## ordered Zn<sub>2</sub>Ta<sub>0.5</sub>Nb<sub>0.5</sub>N<sub>3</sub> (C2)
r2SCAN+rVV10 results
volume per atom: 12.3 Å³ per atom

## MnCuZn6 (P4/mmm)
WC results
density of states within about 0.2 eV of the Fermi energy: 0.320 states/eV per atom
near-E<sub>F</sub> spin polarization: -26.21 %
largest on-site spin moment: 3.135 μ_B

## ordered AlP<sub>0.25</sub>As<sub>0.5</sub>Sb<sub>0.25</sub> (P-4m2)
LDA results
volume per atom: 23.1 Å³ per atom

## Na<sub>5</sub>H<sub>4</sub>F (R-3m)
PBEsol results
hole effective mass m<sub>h</sub>* harmonically averaged over directions: 2.114 m_e
VRH shear modulus G: 22.06 GPa
Hill-averaged Young's modulus: 52.30 GPa
stiffness matrix element C11: 58.16 GPa
stiffness matrix element C12: 12.77 GPa

## wurtzite BeO (P63mc), +2.4% uniaxial strain along [1-100]
LDA results
calculated band gap: 7.37 eV
experimental value: unstrained BeO (P63mc): band gap 10.4 eV

## CoTaO3 (R-3)
BLYP results
magnetization M: 0.40 μB per atom

## NbVPt2 (P4/mmm)
r2SCAN results
frequency of the lowest Γ-point optical mode (negative values denote imaginary frequencies): 84.74 1/cm

## Pb<sub>2</sub>ZnSnSe<sub>4</sub> (P2/m)
r2SCAN results
density of states within about 0.2 eV of the Fermi energy: 0.051 states/eV per atom